First-principles data

the gas-phase dissociation MgI(OH)⁻ → MgI + OH⁻ was studied in ωB97M-V//ωB97X-D3(BJ) (remark: not checked against measurements), where its ΔE_diss(0 K) equals 3.65 eV.
the gas-phase dissociation SnCl4(OMe2)⁺ (in loosely held pieces) → SnCl3(OMe2) + Cl⁺ was studied in ωB97M-V//ωB97X-D3(BJ) (remark: not checked against measurements), where its ΔE_diss(0 K) equals 6.66 eV.
Within ωB97M-V//ωB97X-D3(BJ), the gas-phase dissociation Hf(MeCp)Me(OMe)⁺ → HfMe(OMe)⁺ + MeCp (remark: not checked against measurements) is found to have a ΔE_diss(0 K) of 4.94 eV.
Within ωB97M-V//ωB97X-D3(BJ), the gas-phase dissociation BMe2(NHtBu)⁺ → BMe2⁺ + NHtBu (remark: not checked against measurements) is found to have a ΔE_diss(0 K) of 2.84 eV.
Within ωB97M-V//ωB97X-D3(BJ), the gas-phase dissociation SiH(OMe)3⁺ → Si(OMe)3 + H⁺ (remark: not checked against measurements) is found to have a ΔE_diss(0 K) of 7.87 eV.
Within ωB97M-V//ωB97X-D3(BJ), the gas-phase dissociation SbH(NHMe)2⁻ → Sb(NHMe)2 + H⁻ (remark: not checked against measurements; the ion is at best metastable) is found to have a ΔE_diss(0 K) of 1.70 eV.
Within ωB97M-V//ωB97X-D3(BJ), the gas-phase dissociation MgCp(SMe)⁻ → Mg(SMe)⁻ + Cp (remark: not checked against measurements) is found to have a ΔE_diss(0 K) of 2.35 eV.
the gas-phase dissociation TeCl(OEt)⁻ → Te(OEt) + Cl⁻ was studied in ωB97M-V//ωB97X-D3(BJ) (remark: not checked against measurements), where its ΔE_diss(0 K) equals 1.10 eV.
the gas-phase dissociation IrCp(cod)⁺ → Ir(cod)⁺ + Cp (cod: 1,5-cyclooctadiene) was studied in ωB97M-V//ωB97X-D3(BJ) (remark: not checked against measurements), where its ΔE_diss(0 K) equals 4.22 eV.
Within ωB97M-V//ωB97X-D3(BJ), the gas-phase dissociation RhCp(PF3)⁻ → RhCp + PF3⁻ (remark: not checked against measurements) is found to have a ΔE_diss(0 K) of 3.87 eV.
Within ωB97M-V//ωB97X-D3(BJ), the gas-phase dissociation SiH2MeCl⁺ → SiH2Cl⁺ + CH3 (remark: not checked against measurements) is found to have a ΔE_diss(0 K) of 1.23 eV.
Within ωB97M-V//ωB97X-D3(BJ), formation of rearranged CH2FCH⁺ from CH2FCHF⁺ by F-atom loss in the gas phase (parent molecule: 1,2-difluoroethyl radical) (remark: not checked against measurements) is found to have a ΔE_diss(0 K) of 3.66 eV.
Within ωB97M-V//ωB97X-D3(BJ), the gas-phase dissociation ZnEt(NCO)⁺ → Zn(NCO) + C2H5⁺ (remark: not checked against measurements) is found to have a ΔE_diss(0 K) of 1.43 eV.
Within ωB97M-V//ωB97X-D3(BJ), the gas-phase dissociation HNiPr2⁺ → (CH3)2CHNHCH(CH2)CH3⁺ (rearranged) + H (parent molecule: diisopropylamine) (remark: not checked against measurements) is found to have a ΔE_diss(0 K) of 0.82 eV.
the gas-phase F-loss channel [RuOF]⁺ → [RuO]⁺ + F was studied in ωB97M-V//ωB97X-D3(BJ) (remark: not checked against measurements; a ground state's spin is unsure), where its ΔE_diss(0 K) equals 4.01 eV.
the gas-phase dissociation Nb(NMe2)5⁻ → Nb(NMe2)4 + NMe2⁻ was studied in ωB97M-V//ωB97X-D3(BJ) (remark: not checked against measurements), where its ΔE_diss(0 K) equals 2.15 eV.